Calculated properties

RPBE + transition-state theory with r²SCAN vibrations run on CuAl2 [#140], 0.2 at.% Cu-rich (remark: the same calculation in r2SCAN missed its lab check on diffusion in compounds; a lower path may exist) finished: local Arrhenius slope −kB ∂ln D/∂(1/T) at 300 °C for net-transport, non-tracer D of Cu along c = 1.21 eV, log10 of the mass-transport (non-tracer) diffusion coefficient of Cu along the c axis in cm²/s at 100 °C = -18.0, log10 of the mass-transport (non-tracer) diffusion coefficient of Cu along the c axis in cm²/s at 300 °C = -12.3, log10 of the mass-transport (non-tracer) diffusion coefficient of Cu along the c axis in cm²/s at 400 °C = -10.7
RPBE + transition-state theory with r²SCAN vibrations run on Cu3Al [#59], 0.2 atomic percent excess copper, in the setting with a shorter than b (remark: the same calculation in r2SCAN missed its lab check on diffusion in compounds; leaves out a mechanism that could be faster; a lower path may exist) finished: activation energy for net-transport (not tracer) diffusion of Cu along the b axis at 300 °C = 1.65 eV, log10 D_Cu (cm²/s) at 100 °C, ∥ b, net transport, not tracer = -23.2, log10 D_Cu (cm²/s) at 300 °C, ∥ b, net transport, not tracer = -15.3, log10 D_Cu (cm²/s) at 400 °C, ∥ b, net transport, not tracer = -13.2
PBEsol + transition-state theory with r²SCAN vibrations run on Cu2Al3 [#164], 0.2 at.% Cu-rich (remark: the same calculation in r2SCAN missed its lab check on diffusion in compounds; a lower path may exist) finished: local Arrhenius slope −kB ∂ln D/∂(1/T) at 300 °C for net-transport, non-tracer D of Cu along c = 1.39 eV, log10 of the mass-transport (non-tracer) diffusion coefficient of Cu along the c axis in cm²/s at 100 °C = -20.5, log10 of the mass-transport (non-tracer) diffusion coefficient of Cu along the c axis in cm²/s at 300 °C = -13.8, log10 of the mass-transport (non-tracer) diffusion coefficient of Cu along the c axis in cm²/s at 400 °C = -12.0
RPBE + transition-state theory with r²SCAN vibrations run on CuAl [#12], Cu excess of 0.2 at.%, monoclinic cell setting with β = 125° (remark: the same calculation in r2SCAN missed its lab check on diffusion in compounds; leaves out a mechanism that could be faster; a lower path may exist) finished: Arrhenius activation energy of the a-axis net-transport diffusion coefficient (not the tracer one) of Cu at 300 °C = 1.63 eV, log₁₀(Da / cm² s⁻¹) for net Cu transport at 100 °C (non-tracer) = -22.0, log₁₀(Da / cm² s⁻¹) for net Cu transport at 300 °C (non-tracer) = -14.2, log₁₀(Da / cm² s⁻¹) for net Cu transport at 400 °C (non-tracer) = -12.1